Simulation summary

With r²SCAN+SOC, we obtain for AsGa3NSb (Imm2) a volume of 20.1 Å³/atom.

With SevenNet-0 (machine-learned potential), we obtain for neutral Ti_{Mn} in MnTe6Ti2 (P-3m1) (36-atom cell, from the pure elements) (remark: doubtful: it includes the strain energy of another functional's geometry) a formation energy of -2.11 eV.

Calculations on neutral O_{i} in Cu5In2Ni (P4/mmm) (32-atom cell) with DFT-PBEsol yield a density of states within about 0.4 eV of the Fermi level of 0.370 states/eV per atom.

Calculations on MgHfZrZn (P4mm) with DFT-r2SCAN yield a density of states within about 0.2 eV of the Fermi level of 0.736 states/eV per atom and a mean Fermi velocity of 3.483 10⁵ m/s.

Calculations on ScNbO4 (C2/m) with DFT-PBEsol yield a bulk modulus of 164 GPa.

Calculations on Pb_{Nb} in 1T-NbSe2 (25% Pb) with rVV10 yield a density of states within about 0.4 eV of the Fermi level of 0.430 states/eV per atom.

Calculations on Sn_{Sb} in GaSb3Te4Y8 (R-3m) (1 in 6) with DFT-HSE06 yield a density of states within about 0.4 eV of the Fermi level of 0.231 states/eV per atom.

Calculations on neutral P_{Zn} in AgCa2P3Zn2 (P63/mmc) (48-atom cell) with optPBE-vdW (remark: doubtful) yield a net spin moment of the cell of 0.376 μB and a largest spin moment on one atom of 0.062 μB.

With r²SCAN+SOC, we obtain for the (101) surface plane of Ag5HfMg4 (P4/mmm) (12.5 Å film) (remark: doubtful: it includes the strain energy of another functional's geometry) a surface energy of 1.26 J/m2.

Calculations on the (100) surface of Sr4SbTe2Cl (I4/mmm) (6.5 Å film) with PBEsol+D3(BJ) (remark: doubtful: it includes the strain energy of another functional's geometry) yield a surface energy of 0.58 J/m2.

Calculations on CaCd2O6Te (R3) with DFT-PBEsol yield a hole mass (harmonic mean over directions) of 3.373 m_e, a shear modulus (Hill average) of 54.51 GPa, a Young's modulus (Hill average) of 142.6 GPa, an elastic constant C11 of 226.8 GPa, an elastic constant C12 of 113.6 GPa and an elastic constant C13 of 81.24 GPa.

Calculations on a neutral Bi vacancy in CdBiS2Cl (C2/m) (30-atom cell) with DFT-PBEsol (remark: doubtful: the moment doesn't fit the electron count, so bands are partly filled on this k-mesh) yield a net spin moment of the cell of 2.714 μB and a largest spin moment on one atom of 0.679 μB.

With DFT-HSE06, we obtain for Se4Ti5 (I4/m) (remark: doubtful: it includes the strain energy of another functional's geometry) a formation energy of -1.16 eV/atom.

With r²SCAN+SOC, we obtain for Hf_{Ti} (site 4 of 4) in CN4Ti8 (P-4m2) (1 in 16) a substitution energy of 0.22 eV.

Calculations on AlO12Ti7 (P1) with PBEsol+DMFT (remark: doubtful: the cells may differ in a second way, such as a distortion that only some of them made, so their differences needn't come from the stated change) yield a largest lasting moment of a d shell in the paramagnet of 0.711 μB and a mass enhancement of the quasiparticles of 2.146.

Calculations on the (001) surface of Ba2CoN2 (I4/mmm) (12.7 Å film) with DFT-r2SCAN yield a density of states within about 0.2 eV of the Fermi level of 0.197 states/eV per atom, a spin polarisation near the Fermi level of 71.28 % and a largest spin moment on one atom of 2.137 μB.

With DFT-HSE06, we obtain for the (100) surface plane of As4Ga4InSb (Imm2) (6.2 Å film) a calculated band gap of 0.56 eV.

Calculations on Cd_{In} in B2InO6Sr (R-3) (1 in 4) with DFT-r2SCAN yield a substitution energy of 3.18 eV.

With DFT-HSE06, we obtain for YNiCu (Pmma) a calculated band gap of 0.00 eV.

With DFT-PBEsol, we obtain for Hf_{Zr} in InSSeZr (R3m) (1 in 7) a substitution energy of 0.15 eV.

Experimentally, Mg3N2 (cubic, Ia-3) has a formation enthalpy of -461.5 kJ/mol (298 K). Calculations on anti-B-sesquioxide-type Mg3N2 (C2/m) with DFT-PBEsol yield a formation energy of -0.73 eV/atom.

With DFT-r2SCAN, we obtain for the (110) surface plane of FeV2W (Fm-3m) (6.2 Å film) (remark: doubtful: the reference from which the result counts may be unsound) a surface energy of 2.64 J/m2.

With MS-B86bl, we obtain for a neutral In vacancy (site 6 of 6) in In3AlN4 (Pm) (32-atom cell) a net spin moment of the cell of 2.999 μB and a largest spin moment on one atom of 0.553 μB.

Calculations on the (100) surface plane of BiLaO2Te (I4mm) (8.1 Å film) with DFT-HSE06 yield an electron affinity of 2.11 eV.